DFT results

compound  symmetry  system  method  average nearest-neighbor outward relaxation at the defect site [Å]  maximum change in position of a host atom [Å]
trigonal In3Ga3P2As4  No. 156  neutral phosphorus on the gallium site (PGa) (site 3 of 3), supercell size: 48 atoms  r²SCAN  -0.009  0.161